Computed values

crystal; system; method; remark; isotropic component of the aluminum-27 hyperfine interaction [MHz]; b(²⁷Al) = (A_∥ − A_iso)/2 [MHz]
aluminum nitride; defect pair of an yttrium atom occupying an aluminum lattice site and a titanium atom occupying an aluminum lattice site (Y_Al–Ti_Al), charge 0, spin 1/2, about Cs symmetry, nucleus: Al with 4 N at 1.88 to 1.92 Å, 2.99 Å from the atom with the most spin; PBEsol on HSE06 geometries; the isotropic part lacks core polarization; 27.4; 0.75